DFT results

| crystal | symmetry | method | result |
|---|---|---|---|
| ordered CdTe0.5Se0.5 | R3m, #160 | r2SCAN+D3 | Debye mean of the sound speeds 1.76 km/s; highest sound speed in any direction 3.63 km/s; lowest sound speed in any direction 1.18 km/s; acoustic impedance of a polycrystal 19.4 MRayl; least lattice thermal conductivity at 300 K by Cahill's model 0.36 W/(m K) |
| Hf2TiO6 | P42/mnm | r2SCAN0 | static dielectric constant 39.0 |
| GePb2Se2Te (10-12) surface | P3m1, #156 | r2SCAN+rVV10 | surface energy 0.35 J/m² |
| CCo2SiY | Cmcm, #63 | DFT-r2SCAN | density 6.38 g/cm³; energy above competing phases -21 meV/atom; cohesive energy 5.71 eV/atom; states at Fermi level 0.33 per eV per atom |